AlAgMg$_{2}$Se$_{4}$ in I$\bar{4}$2m was studied in r2SCAN meta-GGA, where its electron band mass equals 0.19 m0.

CdTa$_{2}$C in P6$_{3}$/mmc was studied in DFT (PBEsol) (remark: without LO-TO splitting), where its highest-frequency Γ mode without LO–TO splitting equals 705 cm-1.

Within TM, Ir$_{2}$Mg$_{2}$P in P4/mbm is found to have an atomic volume of 16 Å³ per atom.

Within r2SCAN meta-GGA, MgRhAgGa in F-43m is found to have an E$_{f}$ of -0.4 eV atom⁻¹.

Within r2SCAN meta-GGA, ZrRhNiCu in Pmmm (+3% uniaxial strain along [001]) is found to have a unit-cell parameter a of 3.573 Å, a unit cell dimension b of 3.870 Å, a c lattice constant of 4.105 Å, a crystallographic density D$_{x}$ of 9.257 g/cc, a mean NN distance of 2.633 Å and a minimum first-shell distance around Rh of 2.633 Å.

Within mBEEF, Lu$_{3}$N$_{2}$ in P$\bar{3}$m1 is found to have an E$_{f}$ of -1.5 eV atom⁻¹.

AuVNb$_{2}$ in P4/mmm was studied in r2SCAN meta-GGA, where its density of electronic states g(E) within roughly 0.2 eV on either side of the Fermi level equals 0.850 states/eV per atom, its avg. Fermi velocity v$_{F}$ equals 3.963 10⁵ m/s, its ħω_p (directional average) equals 5.060 eV, its bare in-plane plasma frequency ω$_{p}$,ab equals 4.863 eV, its intraband plasma frequency ω$_{p}$ (E ∥ c) equals 5.433 eV and its product of resistivity and electron mean free path, averaged over directions equals 9.106 10⁻¹⁶ Ω m².

Within r2SCAN meta-GGA, KCl$_{2}$F in P4/mmm is found to have a crystallographic density D$_{x}$ of 2.194 g/cc, a mean NN distance of 2.302 Å, a unit-cell parameter a of 3.752 Å, a c lattice constant of 6.936 Å and a K-site bond length averaged over the 4 nearest neighbours of 2.653 Å.

Within DFT (PBEsol), InAl5P3Sb3 in P3m1 is found to have a lowest q = 0 optical phonon frequency ν$_{opt}$ (minus sign if imaginary) of 27.96 cm-1.

Within B3LYP, MgCaSe$_{2}$ in P4/mmm (-1.5% biaxial strain in the (100) plane) is found to have a computed direct band gap of 2.672 eV.

ZnCdTl$_{2}$F$_{6}$ in P4/mmm (+2.4% biaxial strain in the (001) plane) was studied in DFT (PBEsol), where its E$_{strained}$ − E$_{unstrained}$ equals 6.768 meV per atom and its mean in-plane stress (negative in compression) equals 2.773 GPa.

1T-tantalum(IV) sulfide (+1.2% biaxial strain in the (0001) plane) was studied in HSE06+D3(BJ), where its density of electronic states g(E) within roughly 0.2 eV on either side of the Fermi level equals 0.425 states/eV per atom, its avg. Fermi velocity v$_{F}$ equals 6.214 10⁵ m/s, its E$_{strained}$ − E$_{unstrained}$ equals 3.619 meV per atom and its mean in-plane stress (negative in compression) equals 2.785 GPa.

Within HSE06 hybrid DFT, In$_{3}$Hg$_{2}$Ag$_{3}$Te$_{8}$ in P$\bar{4}$ is found to have a computed electronic band gap of 0.7 eV.

Nb$_{6}$CN$_{2}$ in P$\bar{3}$1m was studied in DFT (PBEsol), where its density of electronic states g(E) within roughly 0.2 eV on either side of the Fermi level equals 0.362 states/eV per atom, its G$_{Hill}$ equals 127.7 GPa, its isotropic Young's modulus in the Voigt–Reuss–Hill (VRH) scheme equals 331.0 GPa, its C11 equals 435.9 GPa, its C12 equals 181.4 GPa and its C13 equals 189.7 GPa.

Within r2SCAN meta-GGA, PtTe2 in P-3m1 is found to have a density of electronic states g(E) within roughly 0.4 eV on either side of the Fermi level of 0.370 states/eV per atom.

CuIrV$_{2}$ in P4/mmm was studied in MACE-MPA-0 (machine-learned potential), where its C44 equals 114.3 GPa, its VRH Poisson's ratio equals 0.317, its isotropic aggregate V$_{P}$ equals 5.062 km s⁻¹, its transverse elastic wave velocity in the polycrystal equals 2.618 km s⁻¹ and its elastic Debye temperature θ$_{D}$ equals 366.8 K.